Task: estimate the r²SCAN on HSE06 geometries result for a substitutional titanium impurity at the hafnium site next to a missing oxygen atom in ferroelectric orthorhombic hafnium(IV) oxide (charge +1, spin 1/2, on the O site with 4 Hf at a mean 2.18 Å, about C1 symmetry, nucleus: O with 3 Hf at 2.03 to 2.13 Å, 2.99 Å from the atom with the most spin) (remark: the electron may be partly the host's own; in a test radical the isotropic part was over 25% off the all-electron value).
Answer: isotropic part of the ¹⁷O hyperfine tensor -3.52 MHz and ¹⁷O anisotropic hfi parameter (A∥ − a)/2 -0.78 MHz

Task: estimate the PBEsol on HSE06 geometries result for a substitutional calcium impurity at the zirconium site next to a missing oxygen atom in monoclinic zirconium(IV) oxide (charge +1, spin 1/2, on the O site with 3 Zr at a mean 2.09 Å, about C1 symmetry, nucleus: O with 4 Zr at 2.15 to 2.27 Å, 2.73 Å from the atom with the most spin) (remark: this charge is never the stable one).
Answer: isotropic part of the ¹⁷O hyperfine tensor -1.63 MHz, ¹⁷O anisotropic hfi parameter (A∥ − a)/2 -3.81 MHz, eQV_zz/h at the ¹⁷O nucleus -0.83 MHz and local spin population from Voronoi analysis 0.021 electrons

Task: estimate the DD-PBE0 on HSE06 geometries result for a substitutional zinc impurity at the aluminum site next to a missing oxygen atom in α-aluminum(III) oxide (#167) (charge +2, spin 1/2, about C1 symmetry, nucleus: O with 4 Al at 1.86 to 1.98 Å, 2.69 Å from the atom with the most spin, mean of 2 alike).
Answer: isotropic part of the ¹⁷O hyperfine tensor -2.95 MHz, ¹⁷O anisotropic hfi parameter (A∥ − a)/2 -3.66 MHz, eQV_zz/h at the ¹⁷O nucleus 1.96 MHz and local spin population from Voronoi analysis 0.020 electrons